## Ni2Si in Pnma, interstitial O next to a vacancy of Ni, vacancy on the 4c Ni site whose nearest neighbor is Si at 2.32 Å
r²SCAN + defect scattering theory results
remark: not checked against measurements
isotropic average of the dilute-limit defect resistivity per at.%: 27.1 μΩ cm per at.%
dρ_0,a/dc (c → 0): 27.3 μΩ cm per at.%
dilute-limit defect resistivity per at.% for current along b: 25.6 μΩ cm per at.%
c-axis residual resistivity per atomic percent in the dilute limit: 28.3 μΩ cm per at.%